Computed values

In experiments on YScO3 (phase not stated), the band gap is 5.8 eV (film, co-sputtered on Ge). Calculations on Co substituting for Sc in YScO3 (Pnma) (1 in 8) with DD-RSH-CAM yield a computed widest gap near the Fermi level of 6.694 eV and a computed gap between filled and empty levels of 6.694 eV.